First-principles data

crystal & symmetry & system & functional & remark & result \\
\hline
protonolysis reaction BBr$_{3}$(g) + CH$_{3}$CH$_{2}$OH(g) → BBr$_{2}$OCH$_{2}$CH$_{3}$(g) + HBr(g) & - & - & r2SCAN-D4//ωB97X-D3(BJ) & the same calculation in ωB97M-V missed its lab check on activation energies & enthalpy of activation at 298 K (singlet pathway, from separated reactants) -9.0 kJ/mol \\
Ge(100)-(2×1), with one H on each dimer atom, after replacing 1.6 H per nm² by Cl & - & 1.28 nm² cell & r2SCAN+rVV10 & from a provisional projection & avg. ICOHP (Ge–Ge back bonds, intact), before modification, surface Ge binding 1 added Cl -5.08 eV; back-bond strength as mean ICOHP after modification, intact Ge–Ge bonds of surface Ge bonded to 1 added Cl -5.03 eV \\
cubic yttrium oxide & #206 & Hf$_\text{Y}$–Al$_\text{Y}$ pair, charge +1, C1 symmetry, local vibrational mode: the 2nd highest of 2 found about its light atoms, mostly of atoms other than the defect's Al & RPBE at r2SCAN's lattice & its lab check passed, but had no case like this; the structure may be metastable in r2SCAN & harmonic wavenumber 637 cm^-1 \\
hydroxylated α-Al2O3(1-102), with 4.1 terminal OH and 4.1 bridging OH per nm² & - & Cl atom (bonded to Al of the surface; accepting an H bond from O) of reacted HCl (split into Cl (on Al) and H (on O)), coverage 0.82 per nm² & PBEsol ΔSCF on r2SCAN+rVV10 geometries & not checked against measurements; other products may be lower & Cl 2p3/2 binding energy shift relative to Cl bonded to H in gas-phase HCl -3.93 eV \\
3C-silicon carbide & - & B$_\text{Si}$–B$_\text{Si}$ pair, 3C polytype, charge -1, spin 1/2, about Cs symmetry, nucleus: C with 1 B at 1.65 Å and 3 Si at 1.90 to 1.91 Å, 3.14 Å from the atom with the most spin, mean of 2 alike & DD-PBE0 on HSE06 geometries & - & isotropic ¹³C hyperfine coupling constant 8.48 MHz; anisotropic ¹³C HFC A$_{aniso}$ (A∥ = A$_{iso}$ + 2A_aniso) 3.20 MHz; local spin population from Voronoi analysis 0.028 electrons \\
V_O defect in the vicinity of the interface between HfO$_{2}$/SiO$_{2}$ and Si$_{0.5}$Ge$_{0.5}$(001) coherently strained to Si & - & 0.7 Å into the amorphous SiO2 from interface 1, the upper (001) face of Si0.5Ge0.5 against SiO2, total charge 0, reaction: Si-Si + H2O → Si-OH + H-Si & HISS & one path at one site in one model; not checked against measurements & energy of the initial state with respect to the neutral site plus free H$_{2}$O -0.02 eV; transition-state energy, E$_{TS}$, with the bare neutral site and H$_{2}$O in the gas phase as the energy zero 0.93 eV; energy change from the isolated neutral site and gaseous H$_{2}$O to the final state -1.45 eV \\
molybdenum phosphide & #187 & V_P–Cl complex, 6 Mo and 2 P around the Cl atom, energy to form the vacancy counted, Cl$_{2}$ gas as the Cl source, removed P placed in a pure P reservoir & r2SCAN & not checked against measurements & energy of solution ΔE$_{sol}$ (ZPE not included) 3.04 eV; E$_{sol}$ (with ZPE) 3.07 eV \\
hexagonal boron nitride & - & N$_\text{B}$–Be$_\text{B}$ pair, at the measured lattice, charge +1, atom: Be with 3 N at 1.52 to 1.62 Å, part of the defect & HSE06 ΔSCF on r2SCAN geometries & such values missed their lab check, which had only other elements & ΔE$_{B}$(Be 1s) relative to Be_B (q = -1) 2.86 eV \\
CH$_{3}$CH$_{2}$CH$_{3}$_ads → CH$_{3}$CH$_{2}$CH$_{2}$_ads + H_ads on silicon-terminated Mo$_{5}$Si$_{3}$(110) & - & - & optB88-vdW//rev-vdW-DF2 & the same calculation in rev-vdW-DF2 missed its lab check & activation energy from the adsorbed reactant 1.15 eV; transition-state energy referenced to the vapour-phase reactant 0.74 eV \\
interstitial H in the near-interface region of the HfO$_{2}$/Ga-terminated GaAs(001) system & - & 4.4 Å into the amorphous HfO2 from interface 2, the lower cation-terminated (001) face of GaAs against HfO2, bonded to 1 O at charge +1, bonded to 2 Hf at charge -1 & HISS & one site in one model; one charge is only metastable; includes a wider rearrangement of the stack; the same calculation in HSE06 missed its lab check & (+1/-1) charge transition level above the VBM of GaAs 1.98 eV \\
Ru(0001), with a full layer of H in fcc hollows & - & recoil ejection of RuH from the surface, RuH with its shared ligands kicked outward normal to the surface, its Ru bonded to 9 surface Ru and 2 surface H atoms, its H atoms making 2 bonds to surface Ru, Ru 1.04 Å under the uppermost atom, 1.01 nm², 0 K, one run at 8.631 eV recoil & r2SCAN molecular dynamics & - & potential energy gained by the system at time 140.86 fs 7.74 eV; potential energy gained by the system at time 187.72 fs 7.83 eV \\
vacuum-separated HfO$_{2}$ (001) slab containing 6 cation planes and constructed from the non-centrosymmetric orthorhombic structure (space group Pca2_1) & - & [001] polar axis, two-sided HCl adsorption, 2 per side per 26 Å² cell, sides defined by the as-cut polarization & HSE06 on r2SCAN+rVV10 geometries & not checked against measurements; the film left that phase as it relaxed, and what it became depends on the search & slab energy in excess of the bulk crystal and free HCl at 0 K, divided by the total area of both surfaces -0.031 J m⁻² \\